* amorphous InGaZnO4 (cooled at 270 K/ps), O atom (bonded to 3 Ga; to 1 In and 3 Ga without the defect; 3.61 Å from the defect) at interstitial H (charge -1; as a hydroxyl; nearest metals Ga at 2.5 Å, Ga at 2.6 Å, Zn at 2.6 Å, In at 2.7 Å and Ga at 2.8 Å): r2SCAN (remark: not checked against measurements; a learned potential made the glass; it may ionize in a larger cell; metals trap two of the electrons, and in HSE06 such forms are almost never as stable as charge +1; includes a lasting rearrangement of the glass; without the cell's charged background, about 0.2 eV higher per unit of positive charge; with the core hole its sign may differ) O 1s BE shift (initial state only) vs. mean O BE of the defect-free film 0.04 eV, O 1s binding energy shift in the initial-state approximation, relative to the same atom without the defect -0.05 eV